RPBE ΔSCF on r2SCAN+rVV10 geometries predicts that a C atom (bonded to 2 H, C and I) of intact adsorbed EtI on bare W(110) slab (coverage = 0.88/nm2) (remark: not checked against measurements; at best metastable, as a reacted form is lower) has a core-level C 1s binding-energy shift (relative to C bonded to 2 H, C and I in gaseous EtI, after adding the adsorbate-free surface's work function) of -2.86 eV. PBEsol predicts that the band of the O-H stretch of hydrogen-bonded OH bonded to Si (the lower in wavenumber of 2 such; one mode per cell) at the reacting site after the step Sn-O-H* + HfCl4 → Sn-O-HfCl3* + HCl (earlier: SnCl4 binds at O-H and loses Cl as HCl, then H2O replaces the grafted group's Cl with OH, releasing HCl (three times)) on α-cristobalite SiO2(101) surface with 4.9 single silanol groups per nm² (slab model with a cell area of 1.6 nm²) (remark: not checked against measurements; the product may have lower forms) has an absolute IR intensity A per cell (E-field perpendicular to the surface) of 130 km/mol. PBEsol predicts that polar orthorhombic (Pca21) HfO2 with Sc on 6.25% of the cation sites and P on 6.25% of the cation sites (zero stress, single Hf28Sc2P2O64 SQS, single domain, axis 1 ∥ long axis, axis 3 ∥ P (fluorite reference)) (remark: not checked against measurements) has a piezoelectric constant e33 of -1.34 C/m², a piezoelectric constant e31 of -1.48 C/m², a piezoelectric constant e32 of -1.62 C/m², a piezoelectric constant e15 of -0.33 C/m² and a piezoelectric constant e24 of 0.86 C/m². r²SCAN predicts that amorphous indium gallium oxide (1:5 In:Ga) with one O replaced by F (on a threefold-coordinated O site with Ga neighbors at 1.85, 1.85 and 1.89 Å in the pristine host) (remark: a learned potential made the glass; not checked against measurements; one site in one model; includes a lasting rearrangement of the glass) has a Fermi level, counted upwards from the conduction band minimum, at which the ion takes two electrons and parts into a neutral O vacancy and a distant ion (charge +1) of 0.39 eV. dielectric-dependent range-separated hybrid r2SCAN gives a neighbouring Nb_Mo + O_Te defect pair in a free-standing 2H-MoTe2 monolayer a favoured charge state q for E_F in the middle of the gap of -1 e, a largest stable q (signed) of 0.00 e and a lowest thermodynamically stable charge state of -1 e. DD-RSH-CAM gives W incorporated on the Al sublattice (W_Al) in cubic Al8SbAs7 in F-43m, no. 216 (ordered alloy, 16e site, 3 As + 1 Sb neighbours at a mean 2.49 Å) an E_ZPL (hole capture, initial charge 0) of 1.18 eV, a lattice relaxation energy for hole capture by the 0 charge state of 0.21 eV, a mean phonon energy E_ph for capture of a hole by the 0 charge state of 28 meV, a lower bound on the Huang–Rhys factor S for hole capture in charge state 0 of 7.6, a classical barrier for nonradiative hole capture in charge state 0 of 1.13 eV and a luminescence band maximum for radiative capture of a hole by the defect with charge 0 of 0.97 eV. r²SCAN predicts that a Ti–H defect pair (Ti_Hf–H_i) in monoclinic HfO2 (charge 0, C1 symmetry, local vibrational mode: the 3rd highest of 3, a bend or wag of H across its bond to O) (remark: may lie within the host's longitudinal optical band) has a harmonic frequency of 861 cm^-1 and a harmonic frequency ω with an O atom 0.98 Å away from the defect's H labeled as ¹⁸O instead of ¹⁶O of 859 cm^-1. ωB97M-V/SMD//B3LYP-D4 gives the breaking of the Si-N bond by H2F3⁻(aq) in SiN_x modeled as the cluster Si(NH2)(OH)2-N(SiH3)2 (microsolvated by 3 extra waters, 1 mol/L etchant, associative route) (remark: this method missed its lab check; probably overstates the barrier, as another protonated group would leave first; ωB97M-V's Si-N barriers are far below those from measured etch rates) a Gibbs free energy barrier at 25 °C (largest rise from the reactants or any preceding minimum, including off-path minima) of 32.4 kJ/mol and a lg(k/s⁻¹) per bond from Eyring theory at 25 °C and c(etchant) = 1 mol/L of 7.1. optB88-vdW on rev-vdW-DF2 geometries gives an ordered monolayer of the phosphonic acid C6H7O3P (R-PO(OH)2 → RPO3H* + ½ H2, R = phenyl) on adsorbate-free Al(111) surface (3.63 molecules/nm², 1 per cell) (remark: not checked against measurements; a thicker slab binds a little more weakly) a SAM formation energy per molecule vs the unfunctionalized surface and gas-phase precursor (negative if exothermic) of -3.14 eV. ωB97M-V/C-PCM//B3LYP-D4 gives the aqueous cleavage of the B-O bond of BF2-OSi(OH)3 (a cluster model of borosilicate glass) by H3PO4 (3 further explicit waters, etchant at 1 mol/L, associative path) (remark: this method missed its lab check) a G(adduct intermediate) − G(separated reactants) at 25 °C of -27.9 kJ/mol. r²SCAN predicts that the C interstitial (C_i) in w-AlN (Cs geometry, charge q = +1) has a C-N bond distance at the defect site of 1.240 angstrom and a net μ_spin of 1 μB. HSE06 predicts that a N–S defect pair (N_O–S_O) in wurtzite ZnO in P6_3mc, no. 186 (charge 0, spin 1/2, about Cs symmetry, nucleus: N with 4 Zn at 1.97 to 1.98 Å, part of the defect and with the most spin) has a ¹⁴N isotropic hyperfine coupling constant of 22.2 MHz, a nitrogen-14 anisotropic hyperfine parameter (A∥ − a)/2 of 31.8 MHz, an e²Qq/h (¹⁴N) of 4.92 MHz, an electric field gradient asymmetry parameter of 0.11, a local spin population from Voronoi analysis of 0.678 electrons and an integrated s spin density inside the atomic PAW sphere of 0.017 electrons. r²SCAN gives interfacial In in the Ru(0001)/Ti-TiN(111) coincidence interface (Ti-terminated TiN) (solute on an Ru site, 1.2 Å from the interface, 1.01 nm²/solute, 16:13 matched surface cells, rotated 13.9°, TiN strained by 0.3%/0.3%) (remark: not checked against measurements; an idealized interface, with no sites tried inside the TiN) an energy change on moving the solute from a substitutional site in bulk Ru to the segregation site of -0.46 eV. r²SCAN gives Se on P's site in InAl3P4 in P-43m (an ordered alloy) a Bader charge on Se for defect charge state q = +1 of -1.41 e. ωB97M-V//ωB97X-D3(BJ) gives the gas-phase dissociative ionization e⁻ + CrO2(OH)(OtBu) → CrO2(OH)⁺ + OtBu + 2 e⁻ (remark: not checked against measurements) a thermodynamic energy threshold E_thr at 0 K of 13.35 eV. RPBE on rescaled rev-vdW-DF2 geometries predicts that a single Sc-for-Co substitution 0.1 Å under the mixed Co–Si termination of CoSi(100) (Sc moves off-site on relaxation) (remark: the same calculation in rev-vdW-DF2 missed its lab check on pure metals; the clean slab may be magnetic) has an energy to replace one cobalt atom with scandium, using solid scandium and ferromagnetic solid cobalt as reservoirs of -0.25 eV. HSE06 on r2SCAN+rVV10 geometries gives α-PbO2-type TiO2 with 1 S substituted for O per 16 formula units (under stress-free conditions) (remark: the same calculation in r2SCAN+rVV10 missed its lab check; the rutile cell can't hold a distortion that may lower it; these methods wrongly put other TiO2 phases below rutile; the α-PbO2-type cell's phonons weren't tested) a relative energy (rutile = 0) of 8.4 meV per formula unit. a mean-field microkinetic model on rev-vdW-DF2 (worse than guessing on published processes) gives AB-type thermal ALD of HfSi (A = HfBr4, B = Si2H6) on Si-terminated HfSi(210) (lattice constants b < c < a) (doses: 10 Pa for 2 s then 100 Pa for 10 s, with 5 s purges) (remark: this model missed its lab check; some by-products' volatility is assumed; no growth of HfSi; that may be false, as this functional puts deposition too far uphill) a net Hf loading per cycle at T = 100 °C of 0.00 atoms/nm², a net Si loading per cycle at T = 100 °C of 0.00 atoms/nm², a net Hf loading per cycle at T = 200 °C of 0.00 atoms/nm², a net Si loading per cycle at T = 200 °C of 0.00 atoms/nm², a net Hf loading per cycle at T = 300 °C of 0.00 atoms/nm² and a net Si loading per cycle at T = 300 °C of 0.00 atoms/nm². PBEsol on HSE06 geometries predicts that a S–vacancy defect pair (S_N–V_N) in alpha-GaN (charge +1, spin 1/2, about C1 symmetry, nucleus: Ga with 4 N at 1.94 to 1.95 Å, 3.16 Å from the atom with the most spin) has an e²qQ/h for ⁶⁹Ga of 5.07 MHz and a local spin population from Voronoi analysis of 0.010 electrons. LAK on r2SCAN geometries gives an O atom (bonded to 2 Ga and 2 Zn; 2.79 Å from the defect) at an O vacancy holding one H (charge +1; as H on metal; the missing O was bonded to 1 Ga and 2 Zn; nearest metals Ga at 1.7 Å, Zn at 2.0 Å, Zn at 2.1 Å, Ga at 3.0 Å and Zn at 3.4 Å) in amorphous Ga-Zn mixed oxide with a molar Ga-to-Zn ratio of 1:2 (remark: such values missed their lab check; a learned potential made the glass) a C_Q(¹⁷O) of 2.35 MHz. PBEsol gives vacancy-compensated Gd-doped Pca2₁ HfO2, Gd on 12.5% of cation sites and vacancies on 3.12% of O sites (epitaxially strained to the (111) plane of the polar phase at -2% biaxial strain, in its own lowest-energy orientation, single Hf28Gd4O62 SQS) (remark: not checked against measurements) an energy difference from the polar Pca2_1 film, E − E_film(Pca2_1) of -0.2 meV per formula unit. r2SCAN-D4//ωB97X-D3(BJ) predicts that the gas-phase formation of PtF5I and HF from PtF6 and HI by protonolysis (remark: the same calculation in ωB97M-V missed its lab check on transition metals' reaction enthalpies; strong spin-orbit coupling is left out) has an enthalpy change from reactants to products at 298 K of -146.7 kJ/mol. HSE06 on r2SCAN geometries gives an O atom (neighbours Ga at 1.93 Å (which has 5 O), Ga at 1.95 Å (4 O), Zn at 2.01 Å (4 O), Zn at 2.22 Å (4 O); 2.64 Å from the defect) at an O vacancy (charge 0; the missing O was bonded to 1 Ga and 3 Zn; nearest metals Zn at 1.4 Å, Zn at 1.8 Å, Zn at 2.1 Å, Ga at 2.2 Å and Ga at 3.5 Å) in amorphous Ga-Zn oxide (Ga:Zn = 1:1) (remark: such values missed their lab check; a learned potential made the glass) a C_Q(¹⁷O) of -2.41 MHz and a quadrupolar asymmetry parameter η_Q of 0.68. rev-vdW-DF2 on r2SCAN+rVV10 geometries gives the reaction Ge-Se + HCl → Ge-Cl + H-Se of one molecule with one Ge-Se bond in amorphous GeSe (at one 2.48 Å bond picked for a low product, with the attacked Ge bonded to 2 Se and 2 Ge, and the leaving Se to 2 Ge at an angle of 86° to the bond) (remark: the same calculation in r2SCAN+rVV10 missed its lab check on reaction energies; a learned potential made the glass; other bonds change too; the molecule splits at another bond first) a ΔE_rxn (vs. free molecule + empty glass, negative = favourable) of -0.05 eV. rev-vdW-DF2 predicts that the reaction Al(CH3)I* → Al(CH3)* + I* on Al-terminated D023-ZrAl3(110) (remark: this method missed its lab check; no saddle was found on the path; the top lies below the separated reactants or products) has an energy of the highest point on the proposed path relative to the adsorbed reactant of -0.05 eV. r2SCAN molecular dynamics predicts that one impact of a neutral 50 eV Kr atom on adsorbate-free buckled-dimer Si(100)-p(2×2) surface (normal incidence, impact parameters 1.79 Å to top-layer Si and 0.84 Å to Si at depth 1.4 Å, slab at 0 K, depth measured from the topmost host atom, positive inward) (remark: one trajectory, not a mean) has a potential energy change at 1.2 fs of 0.00 eV, a potential energy change at 7.3 fs of 0.12 eV, a potential energy change at 13.3 fs of 0.64 eV, a potential energy change at 19.5 fs of 2.08 eV, a potential energy change at 25.7 fs of 5.00 eV and a potential energy change at 32.3 fs of 9.23 eV. HSE06 gives interstitial C near the interface of SiO2 on the polar faces of 4H-SiC (model 3) (0.9 Å into the amorphous SiO2 from interface 1, the Si face, (0001), of 4H-SiC against SiO2, bonded to 1 C + 1 H at charge +2, bonded to 1 C + 1 H + 1 Si at charge -2) (remark: one site in one model; the defect moves or rebonds away from this site; this method missed its lab check) an isotropic hyperfine constant a_iso for C-13 on the atom carrying the most spin, charge state -1 of 96.9 MHz. HSE06-D3(BJ)//r2SCAN+rVV10 with a ωB97M-V cluster correction predicts that the reaction SiH2Cl2(g) + H* → SiH2Cl* + HCl(g) (exchange with a surface group; the molecule's Si atom gives one of its own H atoms to the leaving group, and takes the surface's) at a surface Si atom on H-terminated 4H-SiC(11-20) (computational cell spanning 1.07 nm^2) (remark: not checked against measurements) has a reactant E_ad (negative for exothermic adsorption) of -0.39 eV, a reaction energy with reactants and products at infinite separation of 0.84 eV, a reaction energy ΔE_r before product desorption, referenced to the separated reactants of 0.58 eV and a gaseous product desorption energy of 0.26 eV. transition-state theory on RPBE with rev-vdW-DF2's prefactor gives a Zn monomer on bare RuAl(110) (remark: the same calculation in r2SCAN+rVV10 missed its lab check on barriers) a site-to-site jump frequency per path along the second-easiest direction at 25 °C of 1200 s⁻¹, a site-to-site jump frequency per path along the second-easiest direction at 100 °C of 85000 s⁻¹, a site-to-site jump frequency per path along the second-easiest direction at 250 °C of 1.1e+07 s⁻¹ and a site-to-site jump frequency per path along the second-easiest direction at 400 °C of 1.7e+08 s⁻¹. HSE06 ΔSCF on r2SCAN+rVV10 geometries predicts that an O atom (in C2H5O; bonded to C, and to 2 In of the surface) of the adsorbed product of the step OH* + EtOH → OEt* + H2O on hydroxylated bixbyite In2O3(111) surface with 3.4 bridging OH groups per nm² (coverage = 0.56/nm2) (remark: the product may have lower forms) has an O 1s BE (vs. E_vac of the adsorbate-free surface, one-point calibration to experiment) of 534.94 eV and an O 1s binding energy shift relative to the substrate peak of 1.11 eV. ωB97M-V/SMD//B3LYP-D4 predicts that the aqueous cleavage of the Ge-O bond of Ge(GeH3)(OH)2-OGeH3 (a cluster model of germanium's native oxide) by acid hydrolysis with H3O⁺ (microsolvated by 3 extra waters, 1 mol/L etchant, associative route) (remark: this method missed its lab check; probably too high, as the hydronium must stay beside the bond) has a gas-phase electronic energy term in the Gibbs free energy barrier ΔG‡ at 25 °C of -89.7 kJ/mol, a continuum solvation term of the activation Gibbs energy ΔG‡ at 25 °C of 64.5 kJ/mol, a vibrational zero-point term in the activation Gibbs energy at T = 25 °C of 5.6 kJ/mol, a thermal correction to ΔH‡ at 25 °C (ZPE not included) of -5.1 kJ/mol and a −TΔS‡ at 25 °C of 66.4 kJ/mol. PBEsol predicts that the band of the bend of OH bonded to Ga and Mo (one mode per cell) at the reacting site before the step O-MoO2Cl* + H2O → O-MoO2(OH)* + HCl (earlier: MoO2Cl2 binds at O-H and loses Cl as HCl) on amorphous InGaZnO4 with 6.9 OH per nm² (1.2 nm² cell) (remark: not checked against measurements; one small patch, and a learned potential made the glass; rough, from few k-points) has an integrated IR absorption intensity per cell, summed over both in-plane polarisations of 200 km/mol.